Calculated properties

formula; case; method; result
α-quartz SiO2(0001) with 9.7 F per nm²; "etch step (*O)SiF3 + H(g) → *O• + SiHF3(g) (H• breaking the last Si-O back bond, from the Si side; once the site has reacted with 1 HF), 1.44 nm² cell"; r²SCAN+rVV10; "change in the cell's outward dipole (at the transition state, from the surface before the step) 0.00 e Å; change in the cell's outward dipole (after the step, with any gaseous product gone, from the surface before the step) 0.04 e Å"
hydroxylated α-Al2O3(0001), with 15.3 bridging OH per nm²; reaction O-H* + B(OiPr)3 → O-B(OiPr)2* + iPrOH (first ligand exchange), 1.37 nm² cell; r²SCAN+rVV10; change in the cell's outward dipole (after the step, with any gaseous product gone, from the surface before the step) 0.20 e Å
Ge(100)-(2×1), with one H on each dimer atom; "etch step (*Ge)2GeBr2 + HBr(g) → (*Ge)GeBr3 + *GeH (HBr breaking the Ge-Ge back bond; once the site has reacted with 1 HBr), 1.28 nm² cell"; r²SCAN+rVV10; change in the cell's outward dipole (after the step, with any gaseous product gone, from the surface before the step) -0.15 e Å
Si(100)-(2×1), with one H on each dimer atom; "etch step (*Si)2(*SiH)SnH + H2O2(g) → (*Si)(*SiH)SnH(OH) + *Si(OH) (H2O2 breaking the Sn-Si back bond; Sn in place of the reacting Si atom), 1.18 nm² cell"; r²SCAN+rVV10; change in the cell's outward dipole (with the products adsorbed, from the surface before the step) -0.03 e Å
(0001) face of beta-Si3N4 carrying 6.0 NH2 and 6.0 NH groups per square nanometer; "etch step (*N)SiF3 + PF3(g) → *N(PF2) + SiF4(g) (PF3 breaking the last Si-N back bond; once the site has reacted with 2 HF), 1.50 nm² supercell"; r²SCAN+rVV10; change in the cell's outward dipole (after the step, with any gaseous product gone, from the surface before the step) 0.08 e Å